Compound  Space group  System  Functional  Remark  Surface energy σ [J/m2]
MgCu2Zn4  R-3m  (0001) surface, 12.4 Å film  mBEEF  doubtful: it includes the strain energy of another functional's geometry  1.03